Task: estimate the transition-state theory on r2SCAN+rVV10 result for the reaction N-H* + Hf(MeCp)2Me(OMe) → N-Hf(MeCp)2Me* + MeOH (Hf(MeCp)2Me(OMe) = methoxo(methyl)bis(methylcyclopentadienyl)hafnium) at a full inhibitor layer of acetylacetone (enol) (bound by Hacac + NH2* → C5H7O2* + NH3; 3.4 per nm²), less one molecule per cell, on amorphous Si3N4 with 4.3 NH2 and 4.3 NH per 100 Å² of surface (at a gas pressure of 10 Pa, in a 1.16 nm² simulation cell) (remark: not checked against measurements; a higher saddle may lie on the way; a spectator ligand has slipped on or left its metal; its edge-sharing tetrahedra may be unusually reactive; one patch of a glass that a learned potential made; the slab has a lower form; with estimated vibrations).
Answer: lg(A/s⁻¹) for the forward reaction of the adsorbed reactant, T = 250 °C 9.8 and log k (base 10, k in s⁻¹) for the surface reaction from the adsorbed state at 250 °C -22.3